DFT results

Ca_Ga in CaGa2S4 (calcium thiogallate) (space group Fddd, no. 70) (site multiplicity 32, Wyckoff letter h, frac. coords 0.09 0.3 0.25) was studied in r2SCAN with HSE06 band edges (remark: further charges may be stable), where its 300 K emission peak width (FWHM) for capture of a CBM electron by the 0 charge state equals 0.49 eV.
Within r2SCAN with HSE06 band edges, O_i in In2Ti2O7 (space group C2/m, no. 12) (remark: further charges may be stable) is found to have a 300 K emission peak width (FWHM) for capture of a VBM hole by the -2 charge state of 0.67 eV.
Cu_i in BiI3 (bismuth triiodide) (space group P-31m, no. 162) was studied in r2SCAN+rVV10 with HSE06 band edges, where its 300 K emission peak width (FWHM) for capture of a CBM electron by the +2 charge state equals 0.33 eV.
Within DD-RSH-CAM, Ru_Ga in zinc blende gallium arsenide (space group F-43m, no. 216) is found to have a 300 K emission peak width (FWHM) for capture of a CBM electron by the +1 charge state of 0.26 eV.